{"compound": "Ca3Pd2Au intermetallic", "space_group": "P4/mmm, No. 123", "system": "(110) face, thickness t = 9.9 Å", "method": "HSE06", "work function φ [eV]": 2.9}
{"compound": "HfRuPdGa", "space_group": "I-4m2", "system": "(100) surface, 6.3 Å film", "method": "optB88-vdW", "work function φ [eV]": 4.5}